When CsLaO2 (P63/mmc) is calculated with QSGW with the vertex, the band gap by QSGW with the vertex is 5.83 eV and the least direct gap by QSGW with the vertex is 5.86 eV.
When Ge2HK (P3m1, trigonal) is calculated with QSGW with the vertex, the band gap by QSGW with the vertex is 1.50 eV and the least direct gap by QSGW with the vertex is 1.50 eV.
We ran QSGW with the vertex on GaGeTe (R-3m) and found that its band gap by QSGW with the vertex is 1.18 eV and its least direct gap by QSGW with the vertex is 1.18 eV.
When BeNNa (P-6m2, hexagonal) is calculated with QSGW with the vertex, the band gap by QSGW with the vertex is 3.43 eV and the least direct gap by QSGW with the vertex is 3.44 eV.
We ran QSGW with the vertex on BaHNSr (R3m, rhombohedral) and found that its band gap by QSGW with the vertex is 3.36 eV and its least direct gap by QSGW with the vertex is 3.40 eV.
When Na3As-type Na3Sb is calculated with QSGW with the vertex, the band gap by QSGW with the vertex is 1.59 eV and the least direct gap by QSGW with the vertex is 1.59 eV. Experiment gives it a band gap of 1.1 eV (hexagonal, Na3As type, n-type) and a band gap of 1.1 eV (hexagonal, n-type photocathode).
We ran QSGW with the vertex on F6NaSbSr (P3, trigonal) and found that its band gap by QSGW with the vertex is 8.70 eV and its least direct gap by QSGW with the vertex is 9.15 eV.
When YTeI (Pmmn) is calculated with QSGW with the vertex, the band gap by QSGW with the vertex is 2.62 eV and the least direct gap by QSGW with the vertex is 2.69 eV.